Calculations on Ni2 Pt1 Ti1 (No. 63) with DFT-r2SCAN yield a volume per atom of 12.7 Å3/atom.
Calculations on KTiTaO5 (Pnma) with DFT-HSE06 yield a computed VBM–CBM gap of 4.82 eV.
Calculations on B2 Na1 O6 Ta1 (No. 148) with DFT-HSE06 yield a computed Eg (direct) of 6.04 eV.
Calculations on Pt6 Sb1 Sn1 (No. 99) with DFT-r2SCAN yield an elastic shear modulus of 51 GPa and a modulus of elasticity in tension of 142 GPa.
With DFT-HSE06, we obtain for Al2 Be1 C4 Si2 (No. 194) a net spin moment of 0.00 μB per atom.
With DFT-r2SCAN, we obtain for the (10-11) surface of Mn9Pd10Ge8 (R3m) a surface energy of 1.11 J m-2.
With r2SCANh, we obtain for Al15 As15 S16 Si2 Zn16 (No. 160) a computed VBM–CBM gap of 2.07 eV.
Calculations on the (001) face of Be1 Ni1 Zn1 (No. 107) (spin-unpolarized) with DFT-r2SCAN yield a surface energy of 1.30 J m-2.
With DFT-r2SCAN, we obtain for half-Heusler TiRhSb a formation energy ΔEcp relative to the most competing phases of -278 meV per atom.
With DFT-r2SCAN, we obtain for the (112) face of Al2 Ga2 Ni3 (No. 139) (spin-unpolarized) a workfunction of 4.77 eV.
With DFT-r2SCAN, we obtain for Cd2 O7 Ta2 (No. 227) a formation energy per atom of -2.51 eV per atom.
Calculations on O4 Pr2 Zn1 (No. 138) with the study of doping limits (r2SCAN, against HSE06's band edges) yield an n-type doping limit below the CBM of 1.35 eV.
Calculations on Auᵢ in Ca1 Ge4 O9 (No. 5) with r2SCAN, against HSE06's band edges yield a deepest defect level measured from the nearest band edge of 1.70 eV.
Calculations on Ba3 O1 Sn1 (No. 74) with r2SCAN+rVV10 yield a formation energy per atom of -1.68 eV per atom.
With DFT-r2SCAN, we obtain for ZnHfN2 (C2/m) a crystal density of 9.14 g cm⁻³ and a cohesive energy of the solid of 5.44 eV per atom.
With RPBE, we obtain for Hg1 K2 S4 Sn1 (No. 121) (compare: mixture) a RPBE equilibrium volume of 29.65 Å3/atom and a RPBE formation energy of -0.652 eV per atom.
Calculations on Bi6 Ca1 Pb2 Te24 Y7 (No. 160) with r2SCAN+rVV10 yield a net spin moment of 0.00 μB per atom.
Calculations on Al1 Co1 Y2 (No. 194) with DFT-r2SCAN yield a volume per atom of 23.7 Å3/atom.
Calculations on N7 Ti8 (No. 2) with DFT-r2SCAN yield a net spin moment of 0.00 μB per atom.
With DFT-r2SCAN, we obtain for Ca11CdO12 (P4/mmm) a crystal density of 3.76 g cm⁻³, a formation energy ΔEcp relative to the most competing phases of 1 meV per atom and a cohesive energy of the solid of 5.48 eV per atom.
With DFT-r2SCAN, we obtain for Ba2 Ca13 In3 Pt6 (No. 12) an elastic shear modulus of 18 GPa and a modulus of elasticity in tension of 47 GPa.
Calculations on Ag16 Cd7 Ge8 Pd1 S32 (No. 1) with r2SCANh yield a computed VBM–CBM gap of 1.15 eV.
With DFT-r2SCAN, we obtain for As1 Co3 Ga1 Si1 Ta3 (No. 21) a volume per atom of 15.0 Å3/atom.
With DFT-r2SCAN, we obtain for the (101) face of Be2 Te3 Zn1 (No. 9) a surface energy of 0.39 J m-2.
Calculations on the (110) surface of PaPd6Sn (Fm-3m) with DFT-r2SCAN yield a workfunction of 4.04 eV.
Calculations on a neutral Ge vacancy in Bi2Ge3Se6 (R3m) (Ge-rich) with r2SCAN+rVV10 yield a defect formation enthalpy ΔHf of -0.04 eV.
Calculations on CsIn2GaTh3Te3 (Cm) with r2SCAN+rVV10 yield a net spin moment of 0.00 μB per atom.
Calculations on Ba2 O7 Ta2 (No. 63) with DFT-r2SCAN yield a crystal density of 7.63 g cm⁻³, a formation energy ΔEcp relative to the most competing phases of 14 meV per atom and a cohesive energy of the solid of 6.89 eV per atom.
Calculations on Ca1 Sn2 Te3 (No. 71) with r2SCANh yield a computed Eg (direct) of 1.07 eV, a computed Eg (with SOC) of 0.86 eV, a crystal density of 5.61 g cm⁻³ and a formation energy ΔEcp relative to the most competing phases of 28 meV per atom.
With DFT-r2SCAN, we obtain for neutral V_Bi in Bi2 Ca1 O5 (No. 61) a change in net spin moment caused by a single vacancy of 1 Bohr magnetons.
With DFT-r2SCAN, we obtain for Ba1 In1 O6 Sr1 Ta1 (No. 82) a volume per atom of 13.9 Å3/atom.
Calculations on Cuᵢ in Lu1 O4 Ta1 (No. 13) with the study of a defect (r2SCAN, against HSE06's band edges) yield a defect formation energy at mid-gap under the most favorable growth conditions of 2.53 eV and a mid-gap formation enthalpy ΔHf of the Cu interstitial (Δμ_Cu = 0 relative to the element) of 2.53 eV.